According to HSE06 hybrid DFT, the PdRhAs(100) surface [#129] (5.8 Å film) has a density of states within about 0.2 eV of the Fermi level of 0.344 states/eV per atom.
At the r²SCAN+rVV10+SOC level, the Zr2HfC3(10-10) surface [#164] (5.7 Å film) shows a density of states within about 0.2 eV of the Fermi level of 0.534 states/eV per atom.
At the DFT (PBEsol) level, the (11-20) surface plane of indium monobismuthide (InBi) [#187] (12.0 Å film) shows a density of states within about 0.2 eV of the Fermi level of 0.639 states/eV per atom.
At the HSE06 hybrid DFT level, the Ag8AuPt2(001) surface [#12] (12.2 Å film) shows a density of states within about 0.2 eV of the Fermi level of 0.255 states/eV per atom.
At the optB88-vdW level, the RuHf2Si2(010) surface [#12] (8.0 Å film) shows a density of states within about 0.2 eV of the Fermi level of 0.818 states/eV per atom.
At the HSE06 hybrid DFT level, the GaZn2Y(10-10) surface [#194] (3.7 Å film) shows a density of states within about 0.2 eV of the Fermi level of 0.599 states/eV per atom.
At the HSE06 hybrid DFT level, the Co3Fe5(100) surface [#139] (9.9 Å film) shows a density of states within about 0.2 eV of the Fermi level of 0.205 states/eV per atom and a largest spin moment on one atom of 3.283 μB.
According to WC, the Al2CuSc3(101) surface [#123] (15.3 Å film) has a density of states within about 0.2 eV of the Fermi level of 0.752 states/eV per atom.